{"formula": "non-crystalline HfO2 carrying 6.7 OH per nm² of surface", "case": "surface Hf atom (bonded to 6 O, and to Cl of the adsorbate; 1.4 Å below the adsorbate-free surface's top heavy atom) beside intact adsorbed NbCl5, coverage 0.84 per nm²", "xc": "PBEsol ΔSCF on r2SCAN+rVV10 geometries", "remark": "its lab check passed, but had no case like this; one small patch, and a learned potential made the glass; a bond of the surface opens; less sure for a transition metal in a compound", "binding energy offset of the hafnium 4f7/2 photoemission peak from the substrate's own peak [eV]": 0.66}